First-principles data

Formula; Symmetry; Functional; Result
scandium iridium silicide (Sc2IrSi2); P4/mbm, #127; DFT-r2SCAN; "C11 221 GPa; C12 193 GPa; C13 79.9 GPa; C33 233 GPa; C44 91.6 GPa; C66 123 GPa"
Ca2Ni3AlAs4; P-4m2; DFT-r2SCAN; formation enthalpy -0.69 eV/atom
titanium platinum germanide (Ti2PtGe2); C2/m, #12; DFT-r2SCAN; Fermi-level density of states 0.54 per eV per atom
C6I2F4; P21/c, #14; r2SCAN+rVV10; "hole effective mass along the b axis 1.8 m₀; hole effective mass at 16° from the c axis 2.7 m₀; mh* (16° from a*) 4.5 m₀"
C4H10K2O12P4Zn2; P-1, #2; DFT-HSE06; calculated band gap 6.72 eV
Cu2CoSiS4; I-42m; DFT-r2SCAN; "average volume of copper atoms by Bader partitioning 13.3 Å3; average volume of cobalt atoms by Bader partitioning 13.0 Å3; average volume of silicon atoms by Bader partitioning 6.3 Å3; average volume of sulfur atoms by Bader partitioning 23.7 Å3"
yttrium cobalt zinc germanide (YCo2ZnGe2); P-3m1, #164; DFT-r2SCAN; "Y-site Vzz 0.37 ×10²¹ V/m²; asymmetry parameter η of the Y EFG tensor 0.53; Co-site Vzz 2.10 ×10²¹ V/m²; asymmetry parameter η of the Co EFG tensor 0.15; magnitude of e²qQ/h at the Co site 21.4 MHz; highest pure quadrupole resonance frequency of cobalt 4.57 MHz"
Ti-V-Mo compound Ti2V3Mo4; P-3m1, #164; DFT-r2SCAN; "absorption cross section per particle volume (C_abs/V) for a small sphere immersed in water, 400 to 700 nm 11 μm²/μm³; absorption cross section per particle volume (C_abs/V) for a small sphere immersed in water, 700 to 1350 nm 4.0 μm²/μm³"
magnesium manganese chloride (MgMnCl4); R-3m, #166; r2SCAN+U+rVV10; "Mg-site Vzz 0.32 ×10²¹ V/m²; asymmetry parameter η of the Mg EFG tensor 0.00; magnitude of e²qQ/h at the Mg site 1.52 MHz; highest pure quadrupole resonance frequency of magnesium 0.456 MHz; Mn-site Vzz 0.56 ×10²¹ V/m²; asymmetry parameter η of the Mn EFG tensor 0.00"
SrVO2(PO4); P21/c; DFT-HSE06; calculated band gap 4.08 eV
strontium cadmium phosphide (SrCd2P2); P-3m1, #164; DFT-r2SCAN; "DOS effective mass md* of the conduction band 0.19 m₀; Nc at 300 K 2.1e+18 cm^-3; energy offset of the second conduction band from the first 0.07 eV; hole eff. mass 0.43 m₀; hole DOS effective mass 0.81 m₀; effective valence band density of states (300 K) 1.8e+19 cm^-3"
potassium silver oxide (K3Ag2O4); Cmcm, #63; DFT-HSE06; "max. abs. magnetic moment per Ag atom (within atomic spheres) 0.42 μ_B; max. abs. magnetic moment per O atom (within atomic spheres) 0.17 μ_B"
indium tin telluride (In2SnTe4); P-42m, #111; r2SCAN+rVV10 shifted to the HSE06 gap; "static index of refraction (electronic only) 3.18; ε_inf 10.1; index of refraction at 589 nm 3.37; static electronic birefringence 0.118; Δn(589 nm) 0.646; optical absorption edge at 1 μm⁻¹ (direct transitions only) 1.23 eV"
Y-Co-Pd compound Y3Co2Pd; P4/mmm, #123; DFT-r2SCAN; "Co-site Vzz 0.71 ×10²¹ V/m²; asymmetry parameter η of the Co EFG tensor 0.00; magnitude of e²qQ/h at the Co site 7.23 MHz; highest pure quadrupole resonance frequency of cobalt 1.55 MHz; Pd-site Vzz -4.40 ×10²¹ V/m²; asymmetry parameter η of the Pd EFG tensor 0.00"
protactinium copper silicide (PaCuSi); P63/mmc, #194; DFT-r2SCAN; "per-atom electron population of the occupied Si(3p) states 2.9; barycentre of the filled part of the Si 3p band referenced to the Fermi energy -2.88 eV"
iridium boride (Ir2B); P63/mmc, #194; DFT-r2SCAN; "free-carrier plasma energy without interband screening 7.61 eV; lowest principal unscreened plasma frequency 6.19 eV; position of the lowest plasmon resonance 14.98 eV; −ε′/ε″ (633 nm) 0.01; solar-weighted absorptance of an optically thick sample 33 %; luminous transmittance T_lum for a 10 nm thin film 18 %"